GGA-PBEsol run on zirconium trialuminide in I4/mmm, antisite mixing between the sublattices, D023 structure, long-range order parameter 0.90, where 1 is ordered and 0 random finished: smallest nearest-neighbour separation between zirconium atoms = 2.90 angstrom, shortest Zr–Al distance = 2.74 angstrom, smallest nearest-neighbour separation between aluminum atoms = 2.72 angstrom
GGA-PBEsol run on zirconium disilicide in Cmcm, random substitution of silicon by zirconium, 5.9 per 100 lattice sites, or 9% of the Si sites (remark: the lattice partly rebuilt itself on relaxing) finished: smallest nearest-neighbour separation between zirconium atoms = 2.74 angstrom, shortest Zr–Si distance = 2.49 angstrom, smallest nearest-neighbour separation between silicon atoms = 2.33 angstrom
GGA-PBEsol run on ZrN in Fm-3m, randomly placed Zr vacancies, 5.8 per 100 lattice sites, or 12% of the Zr sites finished: smallest nearest-neighbour separation between zirconium atoms = 3.03 angstrom, shortest Zr–N distance = 1.93 angstrom, smallest nearest-neighbour separation between nitrogen atoms = 2.87 angstrom